Computed values

[r2SCAN+rVV10] α-cristobalite SiO2(101) with 4.9 single silanols per nm², reaction O-Sn(NMe2)2(OH)* + H2O → O-Sn(NMe2)(OH)2* + HNMe2 (co-reactant's ligand exchange; following O-H* + Sn(NMe2)4 → O-Sn(NMe2)3* + HNMe2 and then O-Sn(NMe2)3* + H2O → O-Sn(NMe2)2(OH)* + HNMe2; the grafted Sn is bonded to one O of the surface), 1.63 nm² cell (remark: this method missed its lab check on barriers): activation barrier (from the adsorbed state) = 0.26 eV, transition-state energy (relative to the separated reactants) = -0.56 eV, reverse barrier (from the adsorbed products) = 0.91 eV, overall barrier (largest rise from any state to a later one, desorption included) = 1.28 eV
[r2SCAN+rVV10] hydroxylated (-111) surface of monoclinic HfO₂ with 2.3 terminal and 2.3 bridging OH groups per nm², surface Hf atom (bonded to 6 O, and to Cl of the adsorbate; 1.6 Å below the adsorbate-free surface's top heavy atom; one of 2 alike) beside intact adsorbed NbCl5, surface coverage 0.76 nm⁻² (remark: a bond of the surface opens): shortest bond length Hf-O = 2.05 Å, longest bond length Hf-O = 2.29 Å, bond length Hf-Cl (to the adsorbate) = 2.61 Å